First-principles data

Task: estimate the r²SCAN result for Cd<sub>Sn</sub> in rutile SnO<sub>2</sub> (total spin moment of 1 μB in the -1 charge state and 0 μB in the -2 charge state) (remark: such values missed their lab check).
Answer: structural relaxation energy of the q = -1 state from the atomic positions of the q = -2 state 0.50 eV, Huang–Rhys factor for lattice relaxation after the charge-state change -2 → -1, evaluated in charge state -1 9.3, ħΩ (charge -1, -1/-2 configuration coordinate) 39 meV, structural relaxation energy of the q = -2 state from the atomic positions of the q = -1 state 0.59 eV, Huang–Rhys factor for lattice relaxation after the charge-state change -1 → -2, evaluated in charge state -2 11 and ħΩ (charge -2, -1/-2 configuration coordinate) 42 meV